Calculated properties

crystal	symmetry	method	remark	energy relative to the composition-weighted average of BaLa2HfO6 and BaSc2HfO6 in their R3 forms [meV per atom]
BaLaScHfO6	No. 146	r²SCAN+D3(BJ)	doubtful: the cell and its end members may not have kept one structure	-12.01